Calculated properties

According to HSEsol, infinite-layer SrCuO2 (P4/mmm) (+2.25% uniaxial strain along [100]) has a cell volume per atom of 12.9 Å3/atom. At the HSE12s level, BaAgIn2Ge (Imm2) shows a cell volume per atom of 26.5 Å3/atom.